Simulation summary

crystal & symmetry & theory & remark & relative total energy (P$\bar{4}$3m phase taken as zero) [meV/atom] \\
\hline
cubic tetrairon nitride & Pm$\bar{3}$m & LDA & doubtful: it includes the strain energy of another functional's geometry & -307.0 \\